formula, symmetry, case, theory, remark, result
tetragonal ordered Zr0.75Ti0.25N, "I4/mmm, #139", "neutral V_Zr center (site 1 of 2), 32-atom host supercell", vdW-DF-C09, -, DOS within ~0.4 eV of E_F 0.341 states/eV per atom
orthorhombic Zr2Ir3Ni3 intermetallic, "Pmmm, #47", -, PBEsol, -, DOS within ~0.4 eV of E_F 0.790 states/eV per atom; VRH shear modulus G 117.4 GPa; polycrystalline Young's modulus (Hill) 302.8 GPa; Voigt-Reuss-Hill Poisson ratio ν_VRH 0.290
Ta2W2SSe7, P3m1, "neutral Se-on-Ta antisite (site 2 of 2), 36-atom cell", HSE06+D3(BJ), -, DOS within ~0.4 eV of E_F 0.176 states/eV per atom
orthorhombic ScNiAlO4 (scandium nickel aluminum oxide), "Imma, #74", "neutral V_O center (2-fold site), 28-atom host supercell", r²SCAN, not the ground state, M_tot per cell 8 Bohr magnetons; maximum spin magnetic moment on a single atom 1.667 Bohr magnetons
tetragonal Ti2Nb2CN3(110), "P4mm, #99", 8.7 Å slab, r²SCAN, -, avg. NN distance r_NN 2.086 Å; distance between the top and bottom atomic planes of the slab 6.945 Å; minimum atomic pair distance r_min 1.989 Å
monoclinic Mg3Zn3S5Se, "Cm, #8", -, PBEsol, -, cell volume per atom 21.4 Å^3/atom
ScV4Ru5, P4/mmm, "(110) surface, 4.2 Å film", PBEsol, -, specific surface energy 2.41 J m-2
orthorhombic CaRhBi intermetallic, "Pnma, #62", "(100) face, 14.6 Å slab", r²SCAN, -, work function φ 4.05 eV
Ti2BrI5, Amm2, -, HSE06+D3(BJ), -, calculated largest energy gap near the Fermi level 1.731 eV; calculated highest occupied to lowest unoccupied eigenvalue gap 1.731 eV; maximum spin magnetic moment on a single atom 0.920 Bohr magnetons
trigonal CoAg3Cu2 intermetallic, "P3m1, #156", "(11-20) face, 4.1 Å slab", BEEF-vdW, -, net magnetization 0.30 μ_B/atom
orthorhombic Zr2Co2Al intermetallic, "Immm, #71", "(100) face, 6.0 Å slab", r²SCAN, -, avg. NN distance r_NN 2.469 Å; distance between the top and bottom atomic planes of the slab 4.149 Å; minimum atomic pair distance r_min 2.274 Å
monoclinic SrWO4 (strontium tungsten oxide), "C2/c, #15", "Ag_W center, 1-in-4 replacement", SOGGA11, doubtful: it includes the strain energy of another functional's geometry, substitutional energy 13.97 eV